The reaction O-[C2H6ClSi]* + HfCl4 → O-HfCl3* + [C2H6ClSi]Cl at a full inhibitor layer of dichlorodimethylsilane (bound by SiMe2Cl2 + H* → SiC2H6Cl* + HCl; 2.8 per nm²), less one molecule per cell, on a-SiO2 slab with 4.1 surface OH per nm² (1.45 nm² cell) was studied in r²SCAN+rVV10 (remark: one patch of a glass that a learned potential made; the slab has a lower form), where its Bader charge of the reacting O atom at the transition state equals -1.65 e, its Bader charge of the reacting Si atom at the transition state equals 2.94 e, its Bader charge of the reacting Hf atom at the transition state equals 2.45 e and its Bader charge of the reacting Cl atom at the transition state equals -0.68 e.

Within r²SCAN+rVV10, the reaction EtSH → SEt* + H* (by S-H scission; EtSH = ethanethiol) on a-Al2O3 slab with 7.2 surface OH per nm² (1.11 nm² cell) (remark: one patch of a glass that a learned potential made; the slab has a lower form) is found to have a Bader charge of the reacting O atom at the transition state of -1.60 e, a Bader charge of the reacting Al atom at the transition state of 2.57 e, a Bader charge of the reacting S atom at the transition state of -0.65 e and a Bader charge of the reacting H atom at the transition state of 0.47 e.

The reaction O-H* + SnCl4 → O-SnCl3* + HCl on amorphous HfO2 with 6.7 OH per nm² (1.19 nm² cell) was studied in r²SCAN+rVV10 (remark: one patch of a glass that a learned potential made; the saddle may be that of another motion), where its Bader charge of the reacting O atom at the transition state equals -1.25 e, its Bader charge of the reacting H atom at the transition state equals 0.34 e, its Bader charge of the reacting Sn atom at the transition state equals 2.30 e and its Bader charge of the reacting Cl atom at the transition state equals -0.29 e.

The reaction O-H* + Hf(MeCp)2Me(OMe) → O-Hf(MeCp)2(OMe)* + CH4 (Hf(MeCp)2Me(OMe) = methoxo(methyl)bis(methylcyclopentadienyl)hafnium) on hydroxylated monoclinic ZrO2(-111), with 4.5 bridging OH per nm² (1.33 nm² cell) was studied in r²SCAN+rVV10 (remark: other bonds change too), where its Bader charge of the reacting O atom at the transition state equals -1.28 e, its Bader charge of the reacting H atom at the transition state equals 0.48 e, its Bader charge of the reacting Hf atom at the transition state equals 2.37 e and its Bader charge of the reacting C atom at the transition state equals -0.42 e.